Crystal	System	Method	Remark	Result
an N dangling bond (backed by two Si) with added F near the interface of Si2N2O on Si(001)	4.6 Å into the amorphous Si2N2O from interface 1	HSE06	one site in one model; shallow levels aren't counted; a lower structure may be missing	stable charge state throughout the Si band gap 0.00 e
P_Si substitution at a Si dangling bond backed by two C and one N, near the interface of nitridated SiO2 on 4H-SiC(11-20)	0.7 Å into the 4H-SiC from interface 2	HSE06	one site in one model; this method missed its lab check	+1/0 trap level above the valence band edge of 4H-SiC 0.58 eV
dissociation of adsorbed Si2H6 into adsorbed SiH3SiH2 and adsorbed H on Ni-terminated δ-Ni2Si(100), axes ordered b < a < c, at a CO precoverage of 5.7 nm⁻²	1.05 nm² cell	harmonic transition-state theory on optB88-vdW//rev-vdW-DF2	the same calculation in rev-vdW-DF2 missed its lab check on clean surfaces' barriers	log10 of the reactive sticking coefficient at 300 °C, neglecting site blocking by the layer 0.0
baddeleyite-type HfO2	In–N defect pair (In_Hf–N_O), charge +1, spin 1/2, on the O site with 3 Hf at a mean 2.08 Å, about C1 symmetry	HSE06	-	total hafnium spin population 0.01 electrons; total indium spin population 0.00 electrons; total nitrogen spin population 0.79 electrons; total oxygen spin population 0.21 electrons